Simulation summary

| crystal | space group | case | method | remark | result |
|---|---|---|---|---|---|
| GaAs | F-43m | P on As's site at the As core of the 90° Shockley partial, Burgers vector 1/6⟨112⟩, line along ⟨110⟩, glide plane (111), core structure: glide set, with the double-period reconstruction, one defect per 16.0 Å of line | r2SCAN meta-GGA | not checked against measurements | 0/-3 charge-state transition energy at the dislocation core, referenced to the bulk valence band edge 0.67 eV |
| amorphous multicomponent oxide with In, Ga and Zn cations in a mole ratio of 4:1:1 | - | In atom (bonded to 6 O; 3.79 Å from the defect) at an O vacancy holding one H (charge -1; as H on metal; the missing O was bonded to 4 In; nearest metals In at 1.9 Å, In at 1.9 Å, In at 2.2 Å, In at 2.7 Å and In at 3.9 Å) | LAK on r²SCAN geometries | such values missed their lab check, which had only other elements; a learned potential made the glass; it may ionize in a larger cell; metals trap two of the electrons, and in HSE06 such forms are almost never as stable as charge +1 | ¹¹⁵In quadrupolar coupling constant C_Q 200 MHz |